DFT results

Within r²SCAN, an O atom (bonded to 1 Ga and 2 Zn; 3.95 Å from the defect) at an O vacancy (charge +2; the missing O was bonded to 1 In and 2 Ga; nearest metals In at 2.0 Å, Ga at 2.7 Å, Ga at 3.0 Å, Ga at 3.2 Å and Ga at 3.7 Å) in amorphous InGaZnO4 of low density (4.75 g/cm³) (remark: not checked against measurements; a learned potential made the glass; includes a lasting rearrangement of the glass; without the cell's charged background, about 0.2 eV higher per unit of positive charge; with the core hole its sign may differ) is found to have an initial-state O 1s core-level binding energy shift relative to the O average in the defect-free film of -0.28 eV and a ΔEB(O 1s, initial state) with respect to the same site in the defect-free cell of 0.07 eV. Within r²SCAN, an O atom (of a hydroxyl; neighbours In at 2.20 Å (which has 5 O), In at 2.21 Å (5 O), In at 2.62 Å (6 O); H at 0.995 Å; 1.0 Å from the defect) at interstitial H (charge +1; as a hydroxyl; nearest metals In at 2.6 Å, In at 2.7 Å, In at 2.8 Å, In at 2.9 Å and In at 3.1 Å) in amorphous In2O3 (remark: not checked against measurements; a learned potential made the glass; without the cell's charged background, about 0.2 eV higher per unit of positive charge; with the core hole its sign may differ) is found to have an initial-state O 1s core-level binding energy shift relative to the O average in the defect-free film of 0.89 eV and a ΔEB(O 1s, initial state) with respect to the same site in the defect-free cell of 1.56 eV. Within r²SCAN, an O atom (bonded to 1 In and 2 Zn; 3.13 Å from the defect) at interstitial H (charge +1; as a hydroxyl; nearest metals In at 2.5 Å, Zn at 2.7 Å, In at 2.8 Å, Ga at 2.9 Å and In at 3.1 Å) in amorphous In-Ga-Zn-O (In:Ga:Zn = 2:1:2) (remark: not checked against measurements; a learned potential made the glass; without the cell's charged background, about 0.2 eV higher per unit of positive charge; with the core hole its sign may differ) is found to have an initial-state O 1s core-level binding energy shift relative to the O average in the defect-free film of 0.02 eV and a ΔEB(O 1s, initial state) with respect to the same site in the defect-free cell of 0.16 eV. Within r²SCAN, an O atom (bonded to 3 In and 1 Ga; 3.06 Å from the defect) at an O vacancy holding one H (charge -1; as H on metal; the missing O was bonded to 2 In, 1 Ga and 1 Zn; nearest metals Zn at 1.9 Å, Ga at 2.0 Å, In at 2.1 Å, In at 2.4 Å and Ga at 3.4 Å) in amorphous In-Ga-Zn oxide (In:Ga:Zn = 3:1:2) (remark: not checked against measurements; a learned potential made the glass; it may ionize in a larger cell; metals trap two of the electrons, and in HSE06 such forms are almost never as stable as charge +1; without the cell's charged background, about 0.2 eV higher per unit of positive charge; with the core hole its sign may differ) is found to have an initial-state O 1s core-level binding energy shift relative to the O average in the defect-free film of -0.02 eV and a ΔEB(O 1s, initial state) with respect to the same site in the defect-free cell of 0.18 eV. An O atom (bonded to 1 In and 3 Zn; 3.32 Å from the defect) at interstitial H (charge -1; as a hydroxyl; nearest metals Zn at 2.2 Å, Zn at 2.4 Å, Zn at 2.4 Å, In at 2.6 Å and Zn at 2.7 Å) in amorphous oxide of In and Zn in the atomic ratio 1:3 was studied in r²SCAN (remark: not checked against measurements; a learned potential made the glass; it may ionize in a larger cell; metals trap two of the electrons, and in HSE06 such forms are almost never as stable as charge +1; includes a lasting rearrangement of the glass; without the cell's charged background, about 0.2 eV higher per unit of positive charge; with the core hole its sign may differ), where its initial-state O 1s core-level binding energy shift relative to the O average in the defect-free film equals 0.15 eV and its ΔEB(O 1s, initial state) with respect to the same site in the defect-free cell equals -0.03 eV. Within r²SCAN, an O atom (bonded to 3 Ga; 2.45 Å from the defect) at an O vacancy holding two H (charge 0; as two H on metals; the missing O was bonded to 2 Ga and 1 Zn; nearest metals Ga at 1.8 Å, Zn at 1.9 Å, Ga at 2.2 Å, Zn at 3.2 Å and Ga at 3.2 Å) in amorphous oxide of Ga and Zn in the atomic ratio 1:1 (remark: not checked against measurements; a learned potential made the glass; with the core hole its sign may differ) is found to have an initial-state O 1s core-level binding energy shift relative to the O average in the defect-free film of 0.64 eV and a ΔEB(O 1s, initial state) with respect to the same site in the defect-free cell of -0.23 eV. An O atom (neighbours Ga at 2.00 Å (which has 5 O), In at 2.09 Å (5 O), In at 2.16 Å (6 O), In at 2.44 Å (7 O)) in amorphous oxide of In and Ga in the atomic ratio 2:1 (sample 2, generated by quenching, no defect introduced) was studied in r²SCAN (remark: not checked against measurements; a learned potential made the glass), where its initial-state O 1s core-level binding energy shift relative to the O average in the defect-free film equals -0.43 eV. An O atom (bonded to 4 In; 3.88 Å from the defect) at an O vacancy (charge 0; the missing O was bonded to 3 In and 1 Zn; nearest metals Zn at 1.7 Å, In at 2.1 Å, In at 2.1 Å, In at 2.6 Å and In at 3.5 Å) in amorphous In-Ga-Zn oxide (In:Ga:Zn = 2:1:1) was studied in r²SCAN (remark: not checked against measurements; a learned potential made the glass; with the core hole its sign may differ), where its initial-state O 1s core-level binding energy shift relative to the O average in the defect-free film equals -0.24 eV and its ΔEB(O 1s, initial state) with respect to the same site in the defect-free cell equals -0.06 eV. Within r²SCAN, an O atom (bonded to 4 Zn; 2.85 Å from the defect) at an O vacancy holding one H (charge +1; as H on metal; the missing O was bonded to 1 In, 1 Ga and 2 Zn; nearest metals Ga at 1.9 Å, Zn at 2.0 Å, In at 2.5 Å, Zn at 2.6 Å and Zn at 3.3 Å) in amorphous In-Ga-Zn-O (In:Ga:Zn = 1:1:4) (remark: not checked against measurements; a learned potential made the glass; without the cell's charged background, about 0.2 eV higher per unit of positive charge; with the core hole its sign may differ) is found to have an initial-state O 1s core-level binding energy shift relative to the O average in the defect-free film of -0.21 eV and a ΔEB(O 1s, initial state) with respect to the same site in the defect-free cell of 0.26 eV. Within r²SCAN, an O atom (bonded to 2 Ga and 1 Zn; 3.70 Å from the defect) at an O vacancy holding one H (charge -1; as H on metal; the missing O was bonded to 1 In, 1 Ga and 2 Zn; nearest metals In at 1.7 Å, In at 2.1 Å, Zn at 2.2 Å, Ga at 2.7 Å and Zn at 3.2 Å) in amorphous In-Ga-Zn-O (In:Ga:Zn = 1:1:2) (remark: not checked against measurements; a learned potential made the glass; metals trap two of the electrons, and in HSE06 such forms are almost never as stable as charge +1; includes a lasting rearrangement of the glass; without the cell's charged background, about 0.2 eV higher per unit of positive charge; with the core hole its sign may differ) is found to have an initial-state O 1s core-level binding energy shift relative to the O average in the defect-free film of 0.06 eV and a ΔEB(O 1s, initial state) with respect to the same site in the defect-free cell of 0.03 eV. An O atom (bonded to 2 In and 2 Zn; 2.74 Å from the defect) at interstitial H (charge -1; as a hydroxyl; nearest metals Zn at 2.5 Å, In at 2.6 Å, In at 2.6 Å, Ga at 2.7 Å and Zn at 2.9 Å) in amorphous In-Ga-Zn-O (In:Ga:Zn = 5:1:6) was studied in r²SCAN (remark: not checked against measurements; a learned potential made the glass; it may ionize in a larger cell; metals trap two of the electrons, and in HSE06 such forms are almost never as stable as charge +1; without the cell's charged background, about 0.2 eV higher per unit of positive charge; with the core hole its sign may differ), where its initial-state O 1s core-level binding energy shift relative to the O average in the defect-free film equals 0.32 eV and its ΔEB(O 1s, initial state) with respect to the same site in the defect-free cell equals 0.26 eV. Within r²SCAN, an O atom (neighbours Ga at 1.88 Å (which has 3 O), Ga at 1.93 Å (5 O), Ga at 1.98 Å (5 O), Ga at 2.27 Å (5 O); 2.89 Å from the defect) at interstitial H (charge -1; as H on metal; nearest metals Ga at 1.5 Å, Ga at 2.9 Å, Ga at 2.9 Å, Ga at 3.0 Å and Ga at 3.0 Å) in Ga2O3 with an amorphous structure (remark: not checked against measurements; a learned potential made the glass; usually not the lowest form at this charge; includes a lasting rearrangement of the glass; without the cell's charged background, about 0.2 eV higher per unit of positive charge; with the core hole its sign may differ) is found to have an initial-state O 1s core-level binding energy shift relative to the O average in the defect-free film of 0.66 eV and a ΔEB(O 1s, initial state) with respect to the same site in the defect-free cell of 0.67 eV. Within r²SCAN, an O atom (bonded to 1 In and 2 Ga; 3.55 Å from the defect) at an O vacancy (charge +2; the missing O was bonded to 2 In and 1 Zn; nearest metals In at 2.2 Å, In at 2.5 Å, Zn at 2.7 Å, Ga at 3.4 Å and Ga at 3.5 Å) in amorphous In-Ga-Zn oxide (In:Ga:Zn = 1:3:2) (remark: not checked against measurements; a learned potential made the glass; includes a lasting rearrangement of the glass; without the cell's charged background, about 0.2 eV higher per unit of positive charge; with the core hole its sign may differ) is found to have an initial-state O 1s core-level binding energy shift relative to the O average in the defect-free film of 0.19 eV and a ΔEB(O 1s, initial state) with respect to the same site in the defect-free cell of 0.19 eV. Within r²SCAN, an O atom (bonded to 1 In and 3 Zn; 2.83 Å from the defect) at an O vacancy (charge 0; the missing O was bonded to 1 In, 1 Ga and 1 Zn; nearest metals Ga at 1.5 Å, In at 1.7 Å, Zn at 2.3 Å, In at 3.2 Å and Zn at 3.4 Å) in amorphous In-Ga-Zn oxide (In:Ga:Zn = 4:2:3) (remark: not checked against measurements; a learned potential made the glass; with the core hole its sign may differ) is found to have an initial-state O 1s core-level binding energy shift relative to the O average in the defect-free film of 0.16 eV and a ΔEB(O 1s, initial state) with respect to the same site in the defect-free cell of 0.31 eV. Within r²SCAN, an O atom (bonded to 2 In and 1 Ga; to 3 In and 1 Ga without the defect; 1.68 Å from the defect) at interstitial H (charge +1; as a hydroxyl; nearest metals In at 2.5 Å, In at 2.7 Å, In at 2.7 Å, In at 2.9 Å and In at 3.0 Å) in amorphous oxide of In and Ga in the atomic ratio 3:1 (remark: not checked against measurements; a learned potential made the glass; includes a lasting rearrangement of the glass; without the cell's charged background, about 0.2 eV higher per unit of positive charge; with the core hole its sign may differ) is found to have an initial-state O 1s core-level binding energy shift relative to the O average in the defect-free film of 0.27 eV and a ΔEB(O 1s, initial state) with respect to the same site in the defect-free cell of -0.25 eV. Within r²SCAN, an O atom (neighbours Ga at 1.83 Å (which has 4 O), Zn at 1.89 Å (4 O), Zn at 1.95 Å (4 O)) in amorphous In-Ga-Zn-O (In:Ga:Zn = 1:3:6) (sample 2, generated by quenching, no defect introduced) (remark: not checked against measurements; a learned potential made the glass) is found to have an initial-state O 1s core-level binding energy shift relative to the O average in the defect-free film of -0.27 eV.